First-principles data

formula	symmetry	case	functional	remark	result
Ca4Al2N	I41/amd	(110)-oriented surface, film thickness 5.1 Å	r²SCAN+D3(BJ)-ATM	-	density of electronic states g(E) within roughly 0.2 eV on either side of the Fermi level 0.632 states/eV per atom
dicobalt carbide	Pnnm	(110)-oriented surface, film thickness 12.2 Å	GGA-PBEsol	-	density of electronic states g(E) within roughly 0.2 eV on either side of the Fermi level 1.055 states/eV per atom; spin polarization around the Fermi energy -37.44 %; largest single-site spin moment (m_max) 1.048 μB
AgCuHgSiS4	I-4	(100)-oriented surface, film thickness 5.5 Å	HSE06	-	computed smallest direct gap 2.220 eV
Zr2Ta3Ir	P63/mmc	-	GGA-PBEsol	-	V/N 19 Å³/atom
ordered GaTe0.5S0.5	-	zinc atom occupying a gallium lattice site (next to 1 Ga and 3 Te) in a sheet, site fraction 1/18	GGA-PBEsol	-	computed largest eigenvalue gap in the neighborhood of the Fermi level 0.802 eV; computed gap between the highest occupied and lowest unoccupied levels 0.000 eV
La2Ni2Ag	P4/mbm	(101)-oriented surface, film thickness 10.1 Å	HSE06	-	computed Eg 0.0 eV
SnPbTi2O6	I4mm	-	TASK	-	photon energy at which the absorption coefficient reaches 10 μm⁻¹ 3.371 eV; reflectance R at λ = 589 nm 16.15 %; refractive index n (λ = 589 nm) 2.344; k (589 nm) 0.000; refractive index n (λ = 193 nm) 2.585; k (193 nm) 1.075
Pt2Pd2Ni5	C2/m	(100) surface, 15.6 Å film	GGA-PBEsol	-	density of electronic states g(E) within roughly 0.2 eV on either side of the Fermi level 1.636 states/eV per atom; spin polarization around the Fermi energy -62.30 %; largest single-site spin moment (m_max) 0.839 μB
HfSi2C3	Imm2	-	HLE16	-	computed smallest direct gap 1.124 eV
Pd6AlSn2	P-62m	-	SevenNet-0 (machine-learned potential)	doubtful: it relaxed to a cell whose proportions differ from the given one's by over 8%; without LO-TO splitting	top zone-centre optical mode 293 1/cm
Ga6PAs5	Cm	(010)-oriented surface, film thickness 11.9 Å	r²SCAN	-	E_surf 0.7 J m⁻²
MoWOsTe4	P-1	-	HSE06	-	average distance between W and its 9 nearest neighbours 2.732 Å